First-principles data

r2SCAN+rVV10 gives O vacancy in the vicinity of the a-SiO₂/a-Y₂O₃ interface (1.3 Å into the amorphous Y2O3 from interface 1, total charge 0, reaction: among the atoms of the O vacancy + H2, a step that breaks Y-O, Y-H, Y-O and Y-H and forms Y-H, Y-O, Y-H and Y-H) (remark: one path at one site in one model; a more direct path may be much lower; an end point may not be fully relaxed; more than one step, with one saddle converged; not checked against measurements) a ΔE‡ (forward) of 1.37 eV.
HISS predicts that the polar-face SiO₂/4H-SiC interface with a C adatom dangling bond over a second-layer C, backed by three Si (0.5 Å into the amorphous SiO2 from interface 1, the Si face, (0001), of 4H-SiC against SiO2, total charge 0, reaction: C• + HF → C-F + H) (remark: one path at one site in one model; a route with other bond changes is lower; the released atom ends up bonded, not free; an end point may not be fully relaxed; more than one step, with one saddle converged; the path dips below its start; not checked against measurements) has a ΔE‡ (forward) of 1.74 eV.
RPBE gives a normally bonded Ge-Ge pair close to the interface in GeO₂-on-Ge(001) model 2 (0.0 Å into the Ge from interface 1, total charge 0, reaction: Ge-Ge + H2O → Ge-OH + H-Ge) (remark: one path at one site in one model; the bonds that change differ from those named; not checked against measurements) a ΔE‡ (forward) of 1.59 eV, an activation energy for the reverse reaction, E_a,r of 0.90 eV and an energy of the final state relative to the initial state of 0.69 eV.
HSE06 gives missing O atom near the interface of an Al₂O₃ film on Al₀.₂₅Ga₀.₇₅N(0001) (2.7 Å into the amorphous Al2O3 from interface 1, the Ga face, (0001), of Al0.25Ga0.75N against Al2O3, total charge +2, reaction: H in the O vacancy + H on a nearby anion → the vacancy + H2) (remark: one path at one site in one model; not checked against measurements) a ΔE‡ (forward) of 1.17 eV.
HSE06 gives model 3 of the (Si2O)≡Si• dangling bond near the Si(001)/SiO₂ interface (0.7 Å into the Si from interface 2, total charge 0, reaction: Si-H + H′2 → Si-H′ + HH′) (remark: one path at one site in one model; this method missed its lab check) a ΔE‡ (forward) of 1.44 eV.
r2SCAN+rVV10 predicts that an O vacancy close to the SiO₂/Si₀.₅Ge₀.₅(001) interface, with unstrained Si₀.₅Ge₀.₅ (0.1 Å into the Si0.5Ge0.5 from interface 1, total charge 0, reaction: Si-Si + H2 → Si-H + H-Si) (remark: one path at one site in one model; the reactants have a lower arrangement; not checked against measurements) has a ΔE‡ (forward) of 1.45 eV and an energy of the final state relative to the initial state of -0.26 eV.
r2SCAN predicts that a threefold-coordinated Si atom with one dangling bond and three Si neighbours, near the interface between HfO₂ and Si(001) (0.6 Å into the Si from interface 1, the upper (001) face of Si against HfO2, total charge -1, reaction: Si-H + H in a bond of the channel → bare Si + H2) (remark: one path at one site in one model; the same calculation in HSE06 missed its lab check) has a ΔE‡ (forward) of 0.79 eV.
HSE06 predicts that a regular gallium–oxygen bond near the interface of SiO₂ on the polar faces of GaN (0.0 Å into the GaN from interface 1, the Ga face, (0001), of GaN against SiO2, total charge 0, reaction: among the atoms of Ga-O + HF, a step that breaks Ga-O, Ga-F and O-H and forms Ga-F, Ga-O and O-H) (remark: one path at one site in one model; a more direct path may be much lower; not checked against measurements) has a ΔE‡ (forward) of 0.48 eV and an activation energy for the reverse reaction, E_a,r of 1.13 eV.
RPBE gives a regular In-O bond near the interface of Al₂O₃ on cation-terminated In₀.₅Ga₀.₅As(001) (0.5 Å into the amorphous Al2O3 from interface 1, the upper cation-terminated (001) face of In0.5Ga0.5As against Al2O3, total charge 0, reaction: In-O + H2O → In-OH + H-O) (remark: one path at one site in one model; not checked against measurements) a ΔE‡ (forward) of 0.46 eV.
HISS gives a Si dangling bond (backed by two Si and one Ge, a model of the Pb1 centre) near the interface of SiO2 on Si0.75Ge0.25(001) strained to Si (1.0 Å into the Si0.75Ge0.25 from interface 1, total charge 0, reaction: Si-Cl + H2O → Si-OH + HCl) (remark: one path at one site in one model; not checked against measurements) a ΔE‡ (forward) of 1.30 eV, an activation energy for the reverse reaction, E_a,r of 0.76 eV and an energy of the final state relative to the initial state of 0.55 eV.
HSE06 predicts that Ge_2O≡Ge dangling bond near the Ge(001)/Al₂O₃ interface (0.3 Å into the Ge from interface 2, the lower (001) face of Ge against Al2O3, total charge 0, reaction: Ge-H + H2O → Ge-OH + H2) (remark: one path at one site in one model; not checked against measurements) has a ΔE‡ (forward) of 1.76 eV, an activation energy for the reverse reaction, E_a,r of 0.81 eV and an energy of the final state relative to the initial state of 0.95 eV.
RPBE predicts that V_O near the a-SiO₂/β-Ga₂O₃(-201) interface (5.1 Å into the amorphous SiO2 from interface 1, total charge 0, reaction: Si-Si + H2 → Si-H + H-Si) (remark: one path at one site in one model; the reactants have a lower arrangement; not checked against measurements) has a ΔE‡ (forward) of 1.61 eV and an energy of the final state relative to the initial state of -0.75 eV.